Simulation summary

formula & system & functional & remark & result \\
\hline
adsorbate-free 2×1-reconstructed Si(001) surface in a 4-dimer simulation cell & neutral Te atom on Si's site, surface supercell of 1.18 nm² & RPBE//r2SCAN+rVV10 & r2SCAN+rVV10 missed its lab check; includes a rearrangement of the surface & E$_{seg}$(9→1), top layer, negative = favourable -3.34 eV; layer-9-to-layer-3 segregation energy, beneath-dimer-row position, negative values favour segregation -0.78 eV; segregation energy to the 4th atomic layer from the 9th, under a dimer row (negative = energetically favored) -1.33 eV \\
H-covered 3C-SiC(001)-2×1 & neutral Sn atom on Si's site, 1.52 nm² cell & r2SCAN+rVV10 & this method missed its lab check & E$_{seg}$(9→1), top layer, negative = favourable -1.42 eV; energy of the atom in the third layer between the dimer rows relative to the ninth layer -0.20 eV; layer-9-to-layer-3 segregation energy, beneath-dimer-row position, negative values favour segregation -0.03 eV \\
2×1-reconstructed clean Si(001) surface at +1.5% biaxial in-plane strain & neutral Al atom on Si's site, surface supercell of 2.44 nm² & r2SCAN+rVV10 & this method missed its lab check; a bare dimer is flat rather than buckled in some state; may include the trapping of the dopant's carrier; on this stretched face a flat dimer may be lower & E$_{seg}$(9→1), top layer, negative = favourable -1.33 eV; ΔE(9→2), negative when favorable -0.77 eV; energy of the atom in the third layer between the dimer rows relative to the ninth layer -0.54 eV; layer-9-to-layer-3 segregation energy, beneath-dimer-row position, negative values favour segregation -0.87 eV; layer-9-to-layer-4 segregation energy, inter-row position, negative values favour segregation -0.38 eV; segregation energy from layer 9 to layer 6, negative if favorable -0.14 eV \\